Computed values

LuCaPO (space group R-3m, no. 166) by r2SCAN -> formation energy per atom -2.13 eV atom⁻¹
ordered Zr0.5Ti1.5C (space group Pm, no. 6) by r²SCAN+SOC -> formation energy per atom -0.75 eV atom⁻¹
Gd2S3-type scandia by SevenNet-l3i5 (machine-learned potential) -> formation energy per atom -3.39 eV atom⁻¹; vs expt.: Sc2O3 (Ia-3): formation enthalpy -455.4 kcal/mol (298 K)
intermetallic TaMo2Pt (space group Ama2, no. 40) by OFR2 (remark: doubtful: it includes the strain energy of another functional's geometry) -> formation energy per atom -0.24 eV atom⁻¹
BaSrScSbO6 (space group Cm, no. 8) by HSE06 -> formation energy per atom -2.77 eV atom⁻¹
BeHg3TeS3 (space group R3m, no. 160) by PBEsol+D3 -> formation energy per atom -0.36 eV atom⁻¹
intermetallic FeCo3Pt2 (space group P2/m, no. 10) by PBEsol -> formation energy per atom -0.04 eV atom⁻¹
manganese aluminum gallium silicide (Mn6Al2GaSi3) (space group Immm, no. 71) by HSE06 (remark: doubtful: it relaxed to a cell whose proportions differ from the given one's by over 8%) -> formation energy per atom -0.02 eV atom⁻¹
wolframite-type indium tantalate by r2SCAN -> formation energy per atom -2.63 eV atom⁻¹
intermetallic CaY3Pt4Zn2 (space group C2, no. 5) by GAM -> formation energy per atom -0.66 eV atom⁻¹
barium strontium zirconium oxide (Ba2SrZr3O9) (space group P63/mmc, no. 194) by PBEsol -> formation energy per atom -3.29 eV atom⁻¹
intermetallic HfZrLiZn (space group P4mm, no. 99) by optB88-vdW -> formation energy per atom 0.06 eV atom⁻¹
intermetallic ScTiFe2Re2 (space group Imm2, no. 44) by r²SCAN+rVV10 (remark: doubtful) -> formation energy per atom -0.19 eV atom⁻¹
intermetallic SrYZn2Ga2 (space group P-3m1, no. 164) by SevenNet-l3i5 (machine-learned potential) -> formation energy per atom -0.51 eV atom⁻¹
strontium palladium hydride (Sr2PdH4) (space group I4/mmm, no. 139) by MACE-MPA-0 (machine-learned potential) -> formation energy per atom -0.61 eV atom⁻¹
MgInCu (space group P4/nmm) by AM05 -> formation energy per atom -0.02 eV atom⁻¹
Ga4Al3P3Sb4 (space group R3m, no. 160) by HSE06 -> formation energy per atom -0.32 eV atom⁻¹
intermetallic Ir7Zn (space group Fm-3m, no. 225) by PBEsol -> formation energy per atom -0.02 eV atom⁻¹
ScNi4Al (space group Cmmm) by HSE06 -> formation energy per atom -0.46 eV atom⁻¹
WReSSe3 (space group Pmn21, no. 31) by rVV10 -> formation energy per atom -0.36 eV atom⁻¹
ordered Zr0.25Ti0.75N (space group Pmmm, no. 47) by r²SCAN+SOC -> formation energy per atom -1.90 eV atom⁻¹
ordered Sn0.8Ge0.2Te (space group I4, no. 79) by LDA (remark: doubtful: it includes the strain energy of another functional's geometry) -> formation energy per atom -0.23 eV atom⁻¹
intermetallic BaYAu2 (space group P4/mmm, no. 123) by PBEsol -> formation energy per atom -0.75 eV atom⁻¹
rubidium niobium sulfide (RbNbS2) (space group P-6m2, no. 187) by LDA -> formation energy per atom -1.38 eV atom⁻¹